Calculated properties

formula & space group & system & method & remark & result \\
\hline
α-Ga2O3 & - & Sb incorporated on the Ga sublattice (Sb_{Ga}), charge +2, no free-carrier scattering, 1e20 defects/cm³ & HSE06 (partly with r²SCAN force constants) + T-matrix and Boltzmann transport & the same calculation in r2SCAN missed its lab check on dopants that give free carriers; the defect's scattering is probably a little low & mean phonon-defect scattering rate from the force-constant change alone (1.5 THz) 0.60 ns⁻¹; mean phonon-defect scattering rate from the force-constant change alone (2 THz) 2.3 ns⁻¹; mean phonon-defect scattering rate from the force-constant change alone (3 THz) 17 ns⁻¹; mean phonon-defect scattering rate from the force-constant change alone (4 THz) 50 ns⁻¹; mean phonon-defect scattering rate from the force-constant change alone (6 THz) 39 ns⁻¹; mean phonon-defect scattering rate from the force-constant change alone (8 THz) 94 ns⁻¹ \\
wurtzite ZnO & P6_3mc & Ti incorporated on the Zn sublattice (Ti_{Zn}), charge +2, no free-carrier scattering, 1e20 defects/cm³ & HSE06 (partly with r²SCAN force constants) + T-matrix and Boltzmann transport & the same calculation in r2SCAN missed its lab check on dopants that give free carriers; the defect's scattering is probably a little low; the longest shear waves are probably too slow & mean phonon-defect scattering rate from the force-constant change alone (0.5 THz) 0.026 ns⁻¹; mean phonon-defect scattering rate from the force-constant change alone (1 THz) 0.27 ns⁻¹ \\
rutile GeO2 & P42/mnm & As on Ge's site, charge +1, no free-carrier scattering, 1e20 defects/cm³ & r²SCAN + T-matrix and Boltzmann transport & this method missed its lab check on dopants that give free carriers; the defect's scattering is probably a little low; the change in the bonds probably reaches beyond the atoms calculated & mean phonon-defect scattering rate from the force-constant change alone (1.5 THz) 0.037 ns⁻¹; mean phonon-defect scattering rate from the force-constant change alone (2 THz) 0.12 ns⁻¹; mean phonon-defect scattering rate from the force-constant change alone (3 THz) 0.77 ns⁻¹; mean phonon-defect scattering rate from the force-constant change alone (4 THz) 3.4 ns⁻¹; mean phonon-defect scattering rate from the force-constant change alone (6 THz) 18 ns⁻¹; mean phonon-defect scattering rate from the force-constant change alone (8 THz) 23 ns⁻¹ \\
corundum (Al2O3) & - & Sc incorporated on the Al sublattice (Sc_{Al}), neutral, 1e20 defects/cm³ & PBEsol (partly with r²SCAN force constants) + T-matrix and Boltzmann transport & the same calculation in r2SCAN missed its lab check & mean phonon-defect scattering rate from the force-constant change alone (2 THz) 0.16 ns⁻¹; mean phonon-defect scattering rate from the force-constant change alone (3 THz) 0.88 ns⁻¹; mean phonon-defect scattering rate from the force-constant change alone (4 THz) 3.2 ns⁻¹; mean phonon-defect scattering rate from the force-constant change alone (6 THz) 38 ns⁻¹; mean phonon-defect scattering rate from the force-constant change alone (8 THz) 75 ns⁻¹; mean phonon-defect scattering rate from the force-constant change alone (12 THz) 66 ns⁻¹ \\
diamond-cubic Ge & Fd-3m & Te substitutional (Te_{Ge}), charge +2, no free-carrier scattering, 1e20 defects/cm³ & r²SCAN + T-matrix and Boltzmann transport & this method missed its lab check on dopants that give free carriers & mean phonon-defect scattering rate from the force-constant change alone (0.5 THz) 0.012 ns⁻¹; mean phonon-defect scattering rate from the force-constant change alone (1 THz) 0.22 ns⁻¹; mean phonon-defect scattering rate from the force-constant change alone (1.5 THz) 1.8 ns⁻¹; mean phonon-defect scattering rate from the force-constant change alone (2 THz) 18 ns⁻¹; mean phonon-defect scattering rate from the force-constant change alone (3 THz) 14 ns⁻¹; mean phonon-defect scattering rate from the force-constant change alone (4 THz) 5.2 ns⁻¹ \\
3C-GaP & - & Ti incorporated on the Ga sublattice (Ti_{Ga}), charge +1, no free-carrier scattering, 1e20 defects/cm³ & r²SCAN + T-matrix and Boltzmann transport & this method missed its lab check on dopants that give free carriers; the defect's scattering is probably a little low & mean phonon-defect scattering rate from the force-constant change alone (0.5 THz) 0.020 ns⁻¹; mean phonon-defect scattering rate from the force-constant change alone (1 THz) 0.36 ns⁻¹; mean phonon-defect scattering rate from the force-constant change alone (1.5 THz) 2.3 ns⁻¹; mean phonon-defect scattering rate from the force-constant change alone (2 THz) 9.9 ns⁻¹; mean phonon-defect scattering rate from the force-constant change alone (3 THz) 47 ns⁻¹ \\
zinc-blende AlAs & F-43m & Sb incorporated on the Al sublattice (Sb_{Al}), neutral, 1e20 defects/cm³ & PBEsol (partly with r²SCAN force constants) + T-matrix and Boltzmann transport & the same calculation in r2SCAN missed its lab check; from a small supercell, whose images affect the defect strongly & mean phonon-defect scattering rate from the force-constant change alone (0.5 THz) 0.29 ns⁻¹; mean phonon-defect scattering rate from the force-constant change alone (1 THz) 8.7 ns⁻¹; mean phonon-defect scattering rate from the force-constant change alone (1.5 THz) 290 ns⁻¹; mean phonon-defect scattering rate from the force-constant change alone (2 THz) 110 ns⁻¹; mean phonon-defect scattering rate from the force-constant change alone (3 THz) 59 ns⁻¹; mean phonon-defect scattering rate from the force-constant change alone (4 THz) 47 ns⁻¹ \\
hexagonal GaN & - & As incorporated on the Ga sublattice (As_{Ga}), neutral, 1e20 defects/cm³ & PBEsol (partly with r²SCAN force constants) + T-matrix and Boltzmann transport & the same calculation in r2SCAN missed its lab check & mean phonon-defect scattering rate from the force-constant change alone (1 THz) 0.23 ns⁻¹; mean phonon-defect scattering rate from the force-constant change alone (1.5 THz) 1.4 ns⁻¹; mean phonon-defect scattering rate from the force-constant change alone (2 THz) 6.5 ns⁻¹; mean phonon-defect scattering rate from the force-constant change alone (3 THz) 110 ns⁻¹; mean phonon-defect scattering rate from the force-constant change alone (4 THz) 65 ns⁻¹; mean phonon-defect scattering rate from the force-constant change alone (6 THz) 49 ns⁻¹ \\